Calculated properties

Compound, Space group, Case, Theory, Mask's difference in best focus between two pitches [nm], Contrast of the mask's dense lines [%]
tetragonal Rh7Ag2In8, #139, gap: HSE06, "Meep, on PBEsol", 5.7, 96.8